Simulation summary

1. fluorinated MgO(111), with 13.1 F per nm², reaction MgCl* + F* + HCl(g) → MgCl2* + HF(g) at a top Mg atom (originally bonded to 3 O and 3 F), cell area 1.22 nm²: HSE06-D3(BJ)//r2SCAN+rVV10 (remark: not checked against measurements; a state may be metastable) reaction energy of the ligand's uptake 0.64 eV